Calculated properties

When BaPt3Zn2 (No. 191) (spin-orbit: if heavy) is calculated with the Boltzmann equation for a metal (on r²SCAN's electron-phonon coupling, with PBEsol's spin-orbit correction), the phonon-limited electrical resistivity at room temperature (r2SCAN, including any spin-orbit correction) is 12.64 μΩ-cm, the minimum over directions of the phonon-limited resistivity ρ at room temperature (r2SCAN, with SOC correction if any) is 6.25 μΩ-cm, the resistivity along the most resistive direction divided by that along the least resistive (r²SCAN, any spin-orbit correction included) is 4.13, the electron mean free path λ at room temperature (r2SCAN, with any SOC correction) is 12.3 nm, the r2SCAN Drude scattering time τ of electrons at room temperature, including any SOC correction is 16.5 fs and the electrical resistivity of a square nanowire 8 nm wide at room temperature (r2SCAN, with any SOC correction) is 10.8 μΩ-cm.